When HgCs (P-1) is measured, the density is 5.91 g/cm³ (KHg type, triclinic). r2SCAN+rVV10 gives HgCs (P1̄) a ρ of 6.06 g cm⁻³, a decomposition energy ΔEd (compound minus competing phases) of -23 meV atom⁻¹, a cohesive energy Ec of 1.00 eV per atom and a D(EF) of 0.76 per eV per atom.
r2SCAN gives Cd₂HoNaO₄ (Cmmm) a ΔEf of -2.2 eV per atom.
r2SCAN+rVV10 predicts that the (203̄) facet of MgTlLi₂SbSe₄ (Cm) has a surface energy of 0.4 J/m^2.
r2SCAN+rVV10 predicts that orthorhombic PdSe₂ (Pbca) has a net spin moment of 0.0 μB per atom.